Calculated properties

With ωB97M-V//ωB97X-D3(BJ), we obtain for cleavage of the TaF4–CF3 bond in gas-phase Ta(CF3)F4 (remark: not checked against measurements) a bond dissociation energy D_0 of 2.77 eV.